Relaxed structures from a DFT study of interstitial H in amorphous In-Hf oxide (In:Hf = 5:1)

They can include metastable forms and reference structures, such as a clean host or a free molecule. Learned potentials proposed many of the starting structures, and made any amorphous part.

A periodic cell (HHf10In50O95, charge -1), relaxed in r2SCAN:
156
Lattice="12.7366 0 0 0 12.7366 0 0 0 12.7366" pbc="T T T"
In 8.884 0.4 0.098
O 5.907 4.22 0.224
O 4.778 11.032 0.191
O 1.824 1.95 0.334
In 4.679 8.472 0.431
In 9.986 3.945 0.58
O 0.484 11.355 0.602
In 7.136 5.955 0.664
In 3.48 4.961 0.845
In 8.476 9.169 0.849
O 11.352 5.983 0.872
O 8.957 7.127 0.894
O 2.836 9.289 0.864
O 4.997 6.518 0.956
O 10.08 11.69 0.959
In 6.795 2.676 1.204
O 5.126 1.142 1.293
O 1.292 4.58 1.332
Hf 6.034 12.108 1.434
In 0.207 2.713 1.533
In 1.323 7.939 1.461
O 8.291 4.366 1.705
O 7.649 0.763 1.882
In 3.122 1.421 1.963
O 2.797 11.999 1.993
O 10.938 2.796 2.094
O 7.618 10.681 2.134
O 10.144 9.114 2.251
O 3.582 3.496 2.361
O 2.81 6.627 2.473
In 10.618 7.064 2.646
O 5.044 8.916 2.646
In 0.674 11.748 2.641
O 0.894 1.09 2.689
O 6.935 6.267 2.915
In 3.406 10.207 2.923
Hf 9.623 11.023 2.854
O 1.328 9.658 3
O 0.061 7.157 3.051
In 4.954 6.885 3.231
O 6.59 3.148 3.324
O 5.33 11.551 3.291
In 1.374 5.358 3.368
O 11.618 10.942 3.558
O 0.383 3.5 3.716
O 9.658 0.049 3.834
Hf 7.957 4.756 3.812
O 9.937 5.484 3.84
In 7.969 1.328 3.914
In 4.668 3.253 4.136
In 11.034 3.271 4.15
In 6.491 9.892 4.071
O 3.423 1.422 4.194
In 12.618 9.055 4.331
O 9.012 2.996 4.454
O 4.531 5.381 4.53
O 8.518 10.177 4.456
In 1.233 1.698 4.681
O 10.9 8.034 4.812
O 3.308 10.574 4.989
O 0.783 12.306 4.97
O 5.775 8.12 5.145
In 4.628 12.482 5.133
O 6.352 0.977 5.167
In 11.281 12.446 5.162
O 1.888 5.069 5.346
O 11.842 1.649 5.545
O 8.631 7.319 5.616
O 7.328 4.895 5.761
Hf 9.441 9.179 5.893
O 11.272 4.339 5.986
In 10.397 6.234 5.967
O 5.769 10.82 6.071
H 8.821 0.023 6.245
O 4.432 3.498 6.227
O 10.718 10.789 6.239
O 3.088 7.454 6.317
In 4.298 9.166 6.32
O 0.54 9.483 6.274
Hf 3.652 5.513 6.361
In 1.879 11.327 6.46
In 6.885 6.893 6.561
O 1.523 2.327 6.712
O 3.427 0.043 6.862
In 0.622 4.459 6.872
In 7.452 0.815 7.003
O 12.733 6.466 7.23
O 8.027 9.446 7.305
In 3.518 2.07 7.427
In 6.428 3.843 7.402
O 5.375 5.792 7.512
In 10.152 3.352 7.629
In 1.485 7.99 7.557
O 10.413 8.274 7.582
O 8.225 2.651 7.655
O 2.73 9.87 7.734
In 12.709 1.353 7.751
In 11.855 10.081 7.839
O 5.656 1.878 7.872
O 2.504 4.806 7.968
O 9.901 5.515 8.086
In 6.427 10.577 8.097
O 0.438 11.935 8.091
O 10.715 1.115 8.192
O 12.196 3.43 8.292
O 5.222 8.799 8.282
O 7.648 7.069 8.663
O 7.033 12.444 8.71
In 11.49 6.837 8.85
O 10.121 10.431 9.028
O 12.721 8.666 9.095
Hf 8.904 8.837 9.072
O 3.507 1.94 9.543
O 2.385 7.51 9.493
In 10.315 12.365 9.527
In 5.251 0.64 9.588
O 7.114 4.178 9.558
In 3.55 9.556 9.59
O 9.827 3.521 9.845
In 5.832 7.238 9.795
O 4.916 11.286 9.906
O 0.524 1.486 9.988
In 2.613 5.432 9.977
Hf 8.65 5.531 9.951
O 7.398 9.768 9.981
O 9.811 7.356 10.15
In 0.954 12.042 10.197
In 8.151 2.327 10.307
In 11.872 3.122 10.324
O 4.603 5.671 10.257
O 1.115 4.074 10.684
O 9.124 0.571 10.79
O 12.173 6.498 10.845
O 1.914 10.16 10.849
O 11.793 11.673 10.844
O 6.176 1.922 10.928
In 5.442 3.919 10.969
In 0.963 8.193 10.98
O 4.805 8.742 11.04
Hf 2.214 2.202 11.131
O 7.213 6.36 11.23
O 2.55 0.088 11.278
Hf 6.177 10.493 11.403
O 3.442 3.781 11.742
O 9.626 5.348 11.709
O 9.901 9.218 12.036
Hf 10.506 7.208 12.14
O 1.904 6.712 12.321
O 11.848 3.39 12.367
In 0.302 5.264 12.382
O 7.182 11.901 12.402
O 8.536 2.466 12.536
In 11.509 10.502 12.57
O 12.432 8.499 12.705
O 6.669 8.996 12.699
In 2.564 11.257 12.705

A periodic cell (HHf10In50O95, charge -1), relaxed in HSE06:
156
Lattice="12.7366 0 0 0 12.7366 0 0 0 12.7366" pbc="T T T"
In 8.875 0.355 0.111
O 5.984 4.2 0.184
O 4.768 11.035 0.199
O 1.838 1.978 0.341
In 4.675 8.462 0.439
In 10.004 3.956 0.586
O 0.485 11.334 0.617
In 7.134 5.942 0.652
In 3.425 4.972 0.841
In 8.46 9.159 0.844
O 11.337 5.997 0.87
O 4.97 6.496 0.925
O 8.931 7.128 0.865
O 2.842 9.283 0.878
O 10.086 11.679 0.975
In 6.792 2.662 1.216
O 5.13 1.126 1.301
O 1.267 4.595 1.338
Hf 6.033 12.092 1.445
In 0.231 2.72 1.54
In 1.318 7.947 1.462
O 8.303 4.365 1.689
O 7.642 0.752 1.888
In 3.13 1.409 1.953
O 2.794 11.985 1.999
O 10.983 2.844 2.095
O 7.626 10.67 2.132
O 3.601 3.486 2.313
O 10.116 9.086 2.265
O 2.791 6.615 2.466
In 10.627 7.067 2.647
In 0.677 11.742 2.641
O 0.894 1.08 2.686
O 5.027 8.894 2.665
O 6.908 6.242 2.879
In 3.4 10.197 2.934
Hf 9.615 10.994 2.865
O 0.055 7.167 3.047
O 1.326 9.653 3.013
In 4.943 6.863 3.204
O 6.575 3.133 3.319
O 5.33 11.521 3.301
In 1.349 5.374 3.374
O 11.623 10.932 3.554
O 0.408 3.494 3.732
Hf 7.96 4.74 3.776
O 9.918 5.52 3.839
O 9.644 0.017 3.851
In 7.979 1.314 3.911
In 4.648 3.265 4.099
In 6.479 9.874 4.098
O 3.431 1.42 4.166
In 11.057 3.247 4.161
In 12.621 9.062 4.348
O 9.028 2.992 4.364
O 4.494 5.381 4.502
O 8.505 10.14 4.458
In 1.244 1.678 4.676
O 10.919 8.031 4.844
O 3.308 10.553 4.995
O 0.785 12.299 4.978
In 4.643 12.473 5.127
O 6.394 0.916 5.168
O 5.775 8.112 5.164
In 11.286 12.435 5.15
O 1.854 5.116 5.35
O 11.842 1.632 5.523
O 7.324 4.912 5.711
O 8.643 7.332 5.67
Hf 9.457 9.185 5.911
O 11.264 4.345 5.982
In 10.375 6.219 5.951
O 5.752 10.795 6.073
O 4.402 3.481 6.182
O 10.742 10.79 6.239
H 8.862 0.016 6.298
Hf 3.645 5.496 6.345
In 4.292 9.152 6.332
O 0.547 9.482 6.287
O 3.096 7.444 6.367
In 6.882 6.876 6.546
In 1.89 11.323 6.459
O 1.517 2.312 6.704
O 3.426 0.055 6.819
In 0.618 4.467 6.873
In 7.48 0.831 7.003
O 0.018 6.46 7.285
O 8.051 9.491 7.322
In 3.521 2.068 7.412
In 6.446 3.843 7.361
O 8.242 2.706 7.489
O 5.389 5.749 7.465
In 1.484 7.994 7.576
O 10.415 8.303 7.609
In 10.156 3.362 7.653
O 2.732 9.874 7.743
In 12.718 1.355 7.756
In 11.862 10.095 7.85
O 5.661 1.917 7.858
O 2.511 4.775 7.953
O 9.911 5.523 8.101
In 6.423 10.574 8.088
O 0.455 11.943 8.108
O 10.74 1.117 8.217
O 12.201 3.429 8.283
O 5.212 8.816 8.302
O 7.631 7.09 8.662
O 6.983 12.448 8.665
In 11.481 6.862 8.855
O 10.138 10.46 9.046
O 12.724 8.681 9.101
Hf 8.907 8.868 9.079
O 3.499 1.902 9.526
O 2.365 7.5 9.512
In 5.275 0.666 9.57
O 7.156 4.15 9.559
In 3.547 9.581 9.597
In 10.324 12.388 9.555
O 9.84 3.485 9.845
In 5.834 7.264 9.814
In 2.624 5.427 9.938
Hf 8.641 5.548 9.941
O 4.904 11.312 9.923
O 0.535 1.505 9.994
O 7.389 9.788 9.987
O 4.614 5.666 10.192
O 9.796 7.374 10.155
In 0.948 12.053 10.21
In 11.896 3.136 10.317
In 8.172 2.358 10.438
O 1.135 4.095 10.685
O 9.078 0.544 10.798
O 12.157 6.51 10.846
O 6.174 1.943 10.918
O 1.913 10.164 10.851
O 11.795 11.706 10.873
In 5.457 3.947 10.957
In 0.956 8.195 10.984
O 4.79 8.751 11.045
Hf 2.229 2.206 11.131
O 7.197 6.361 11.218
O 2.512 0.091 11.313
Hf 6.152 10.499 11.404
O 3.462 3.798 11.733
O 9.617 5.342 11.695
Hf 10.492 7.212 12.139
O 9.9 9.227 12.058
O 11.854 3.413 12.352
In 0.29 5.277 12.378
O 1.867 6.73 12.354
O 7.166 11.893 12.415
O 8.576 2.429 12.587
In 11.511 10.506 12.573
O 12.43 8.515 12.698
O 6.648 9.006 12.709
In 2.556 11.246 12.716
